DFT-r2SCAN gives RuAl (CsCl prototype), Σ5 (210)[001] symmetric tilt GB, Si on Al site (optimal segregation site, A = 1.19 nm² per solute atom) a shortest Si-Ru distance from the solute of 2.36 Å, a shortest Si-Al distance from the solute of 2.65 Å and a Voronoi volume of the Si solute of 12.1 Å³.